First-principles data

Compound  Symmetry  Case  Method  Substitutional energy [eV]
MgSTe3Zn3  Amm2  substitutional Br impurity at the S site (BrS), substituted fraction x = 1/4  r2SCAN+D3(BJ)  0.97
AgBi2FO3  P21/m  substitutional Ca impurity at the Ag site (CaAg), substituted fraction x = 1/4  r2SCAN+rVV10  -3.85